First-principles data

[an independent-particle absorption spectrum (r²SCAN+D4, shifted to HSE06's gap)] Si4OCl4 in Pm: IPA optical dielectric constant = 4.01, static birefringence Δn (IPA) = 0.270, long-wavelength refractive index (IPA) = 2.00, computed offset of the absorption edge above Eg = 0.28 eV
[r²SCAN+rVV10 with independent particles and HSE06's gap] monoclinic Si2P6O3F2 in P2: IPA optical dielectric constant = 5.63, difference in optical absorption threshold between polarizations = 1.90 eV, maximum theoretical power conversion efficiency (PCE) of a solar absorber layer 500 nm thick = 33.3 %, optical absorption coefficient α at 589 nm = 4.81 per μm
[r²SCAN+rVV10 with independent particles and HSE06's gap] tetragonal Cs2PtCl4F in P4/mmm: IPA optical dielectric constant = 3.23, maximum theoretical power conversion efficiency (PCE) of a solar absorber layer 500 nm thick = 5.2 %, optical absorption coefficient α at 589 nm = 0.00 per μm
[r²SCAN+rVV10 with independent particles and HSE06's gap] monoclinic InBr3 in C2/m: IPA optical dielectric constant = 4.00, Abbe number (νd) = 20.8, difference in optical absorption threshold between polarizations = 0.14 eV, maximum theoretical power conversion efficiency (PCE) of a solar absorber layer 500 nm thick = 0.2 %, optical absorption coefficient α at 589 nm = 0.00 per μm